Simulation summary

We ran DFT (PBEsol) on NbPd2 (space group Immm, no. 71) and found that its mean density of states in a window of roughly ±0.2 eV centred on EF is 0.613 states/eV per atom and its Fermi velocity averaged over the Fermi surface is 5.557 10⁵ m/s.
When BaSiSe3 (space group C2/m, no. 12) is calculated with PBEsol+D3(BJ), the electron band mass is 0.72 mₑ.
We ran DFT (r2SCAN) on BaTa2As2O11 (space group R-3m, no. 166) (applied [1-100]–[11-20] shear of +4.5%) and found that its ⟨dNN⟩ is 1.824 Å, its distance from arsenic to the closest atom in its first coordination shell is 1.661 Å and its maximum first-shell As–neighbour separation r_max is 1.702 Å.
When Mn2Ir2Co2GaSi (space group P-4m2, no. 115) (-0.75% equibiaxial strain in (001)) is calculated with DFT (PBEsol), the computed VBM–CBM gap is 0.0 eV.
We ran DFT (r2SCAN) on SrSiCl6 (space group Fm-3m) and found that its electron band mass is 0.51 mₑ.
When TiV2Mn (space group Fm-3m, no. 225) is calculated with HISS, the mean density of states in a window of roughly ±0.2 eV centred on EF is 1.180 states/eV per atom and the Fermi velocity averaged over the Fermi surface is 4.008 10⁵ m/s.
We ran vdW-DF2 on BaLa2O4 (space group Cmcm, no. 63) ([100] axis strained uniaxially by +1.5%) (remark: doubtful) and found that its hole conductivity effective mass (directional harmonic mean) is 1.852 mₑ.
We ran PBEsol+SOC on TaFe4Au (space group F-43m, no. 216) and found that its magnetic moment is 1.0 Bohr magnetons per atom.
We ran DFT (r2SCAN) on MgNi5Sn (space group P4/mmm) (on the lattice of MgPd5Sn) and found that its S-wave velocity of the polycrystalline material is 1.860 km s⁻¹ and its Debye temperature (elastic) is 239.3 K.
When ordered Ga0.5Al0.5Te (space group P-6m2, no. 187) is calculated with DFT (LDA) (remark: without LO-TO splitting), the highest optical phonon frequency at Γ is 436 cm-1.
When TlAlPo2 (space group I4/mcm, no. 140) is calculated with HSEsol, the absorption edge at α = 10 μm⁻¹ is 1.763 eV, the reflectivity R(λ = 589 nm) is 39.51 %, the real refractive index (589 nm) is 4.193, the extinction coefficient at 589 nm is 0.871, the real refractive index (193 nm) is 1.230 and the extinction coefficient at 193 nm is 2.284.
We ran HISS on RuNi2Ga (space group P4/mmm, no. 123) (using the FeNi2Ga cell parameters) and found that its mean density of states in a window of roughly ±0.2 eV centred on EF is 0.252 states/eV per atom and its degree of spin polarisation around EF is -31.80 %.
When 1T-ZrSe2 (space group P-3m1, no. 164) (under an applied pressure of 0.5 GPa) is calculated with DFT (LDA), the elastic tensor component C44 is 17.75 GPa and the VRH Poisson's ratio is 0.216.
When ordered In0.75Ga0.25Sb (space group I212121, no. 24) is calculated with r2SCANh (remark: doubtful: it includes the strain energy of another functional's geometry), the energy relative to the P-4m2 ordering is -5.027 meV per atom.
We ran DFT (r2SCAN) on ordered Al0.5In0.5S (space group R3m, no. 160) and found that its volume is 20 A^3/atom.
When C8H6Se2 (space group P21/c, no. 14) is calculated with HSE06+D3, the cell parameter a is 9.425 Å, the cell length b is 5.841 Å, the c-axis lattice parameter is 8.045 Å, the ρ_calc is 2.129 g/cc, the ⟨dNN⟩ is 1.214 Å and the conventional-cell β is 113.6 degrees.
We ran hybrid DFT (HSE06) on Cr2Co3Ir3 (space group Fmmm, no. 69) (remark: doubtful: the cell isn't fully relaxed) and found that its formation energy from the elements is 0.0 eV/atom.
When Sr3MgO (space group Pm-3m, no. 221) is calculated with PET-OMat-S (machine-learned potential) (remark: without LO-TO splitting), the highest optical phonon frequency at Γ is 190 cm-1.
When InBN2 (space group P-3m1, no. 164) is calculated with PET-OMat-S (machine-learned potential), the volume is 14 A^3/atom.
When Ni9GaGe2 (space group P4/mmm) is calculated with DFT (r2SCAN), the volume is 11 A^3/atom.
When Rh7Zn (space group Fm-3m, no. 225) is calculated with DFT (r2SCAN), the volume is 14 A^3/atom.
We ran Stillinger-Weber (force field) on Zn3SSeTe (space group Imm2, no. 44) and found that its volume is 24 A^3/atom.
We ran r2SCAN-L on TaNi6Ge (space group P4/mmm, no. 123) and found that its computed VBM–CBM gap is 0.0 eV.
We ran RS-DDH on C16H10ZnN4O2 (space group P-1, no. 2) ([100] axis strained uniaxially by +1.2%) and found that its computed minimum direct band gap is 4.651 eV.